- amorphous SiO2 with 4.1 OH per nm², H2 adsorbed on a full inhibitor layer of bis(dimethylamino)dimethylsilane (bound by SiMe2(NMe2)2 + H* → SiC4H12N* + C2H7N; 2.1 per nm²), 1.45 nm² cell: optB88-vdW//r²SCAN+rVV10 (remark: r2SCAN+rVV10 missed its lab check on layers' densities and losses; one patch of a glass that a learned potential made; the slab has a lower form) non-dissociative adsorption energy (negative if bound) -0.11 eV